DFT results

GaNi3Y2Ge4 [P-4m2] by r²SCAN => plasma energy 4.47 eV, square root of the mean-square Fermi velocity 5.92 ×10⁵ m/s, electrical resistivity times electron MFP 15.5 ×10⁻¹⁶ Ω m², ħω_p,min 3.00 eV, largest principal plasma frequency 5.05 eV, ρ × λ (best axis) 12.5 ×10⁻¹⁶ Ω m²
full-Heusler Ga2IrLi by r²SCAN => plasma energy 7.59 eV, square root of the mean-square Fermi velocity 9.19 ×10⁵ m/s, electrical resistivity times electron MFP 8.23 ×10⁻¹⁶ Ω m²
Sn2CuPtY [I-4m2] by r²SCAN => plasma energy 5.35 eV, square root of the mean-square Fermi velocity 8.19 ×10⁵ m/s, electrical resistivity times electron MFP 14.5 ×10⁻¹⁶ Ω m², ħω_p,min 4.73 eV, largest principal plasma frequency 6.43 eV, ρ × λ (best axis) 10.1 ×10⁻¹⁶ Ω m²
Y2Mg2Zn15 [R-3m] by r²SCAN => plasma energy 4.19 eV, square root of the mean-square Fermi velocity 6.89 ×10⁵ m/s, electrical resistivity times electron MFP 20.4 ×10⁻¹⁶ Ω m², ħω_p,min 4.07 eV, largest principal plasma frequency 4.41 eV, ρ × λ (best axis) 19.2 ×10⁻¹⁶ Ω m²
Bi4Zn2Ba3 [C2/m] by r2SCAN+rVV10 => plasma energy 2.17 eV, square root of the mean-square Fermi velocity 3.61 ×10⁵ m/s, electrical resistivity times electron MFP 43.1 ×10⁻¹⁶ Ω m², ħω_p,min 1.31 eV, largest principal plasma frequency 2.69 eV, ρ × λ (best axis) 31.5 ×10⁻¹⁶ Ω m²
SrAg3In3 [Pmmn] by r²SCAN => plasma energy 4.52 eV, square root of the mean-square Fermi velocity 7.81 ×10⁵ m/s, electrical resistivity times electron MFP 19.9 ×10⁻¹⁶ Ω m², ħω_p,min 3.85 eV, largest principal plasma frequency 5.31 eV, ρ × λ (best axis) 14.0 ×10⁻¹⁶ Ω m²
Sn3InSr3 [C2/m] by r²SCAN => plasma energy 1.20 eV, square root of the mean-square Fermi velocity 2.43 ×10⁵ m/s, electrical resistivity times electron MFP 94.0 ×10⁻¹⁶ Ω m², ħω_p,min 1.04 eV, largest principal plasma frequency 1.33 eV, ρ × λ (best axis) 85.4 ×10⁻¹⁶ Ω m²
AlCo2U2 [P4/mbm] by r²SCAN => plasma energy 2.57 eV, square root of the mean-square Fermi velocity 2.38 ×10⁵ m/s, electrical resistivity times electron MFP 20.8 ×10⁻¹⁶ Ω m², ħω_p,min 2.33 eV, largest principal plasma frequency 2.99 eV, ρ × λ (best axis) 15.6 ×10⁻¹⁶ Ω m²